DFT results

With PBE+D3(BJ), we obtain for a sheet of Sn3ZnO4 (I4mm) (1 layer) a mean distance to the nearest neighbour of 2.100 Å, a height between the outermost atoms of 2.338 Å and a lattice constant a of 5.469 Å.

With GGA-PBE, we obtain for gallium(III) nitride a lattice constant a of 3.219 Å and a lattice constant c of 5.244 Å. Experimentally, it has a = 3.18, c = 5.17 Å (hexagonal, 300 K).

Calculations on a (100)-oriented film of silicon dioxide (roughly 13 Å in thickness, outermost O sites occupied by S) with r²SCAN yield an ionization energy of 4.53 eV.

With HSE06@PBE, we obtain for an isolated sheet of SnSSe (P2$_1$/m, monoclinic) (1-layer) an ionization energy of 6.61 eV.